{"formula": "2H-WSe2", "sg": "P63/mmc", "case": "Cl on Se's site next to interstitial H", "xc": "DFT-r2SCAN", "double donor level (+2/+1) above Ev [eV]": 0.40, "donor level (+1/0) above Ev [eV]": 0.46, "acceptor level (0/-1) above Ev [eV]": 1.05}
{"formula": "LaMg3Bi3", "sg": "R-3", "case": "Ni on Mg's site", "xc": "r2SCAN+rVV10 with HSE06 band edges", "acceptor level (0/-1) above Ev [eV]": 0.35, "acceptor level (0/-1) below Ec [eV]": 0.70, "double acceptor level (-1/-2) above Ev [eV]": 0.94, "double acceptor level (-1/-2) below Ec [eV]": 0.11}
{"formula": "Al2SbAs", "sg": "I-42d", "case": "Sb on Al's site", "xc": "r2SCAN+rVV10 with HSE06 band edges", "double donor level (+2/+1) above Ev [eV]": 0.55, "double donor level (+2/+1) below Ec [eV]": 1.28, "donor level (+1/0) above Ev [eV]": 0.97, "donor level (+1/0) below Ec [eV]": 0.86, "acceptor level (0/-1) above Ev [eV]": 1.80, "acceptor level (0/-1) below Ec [eV]": 0.03}
{"formula": "X2-Y2SiO5", "sg": "C2/c", "case": "Si vacancy", "xc": "r2SCAN with HSE06 band edges", "acceptor level (0/-1) above Ev [eV]": 2.44, "acceptor level (0/-1) below Ec [eV]": 4.07, "double acceptor level (-1/-2) above Ev [eV]": 2.80, "double acceptor level (-1/-2) below Ec [eV]": 3.71, "transition level (-2/-4) above Ev [eV]": 3.26, "transition level (-2/-4) below Ec [eV]": 3.25}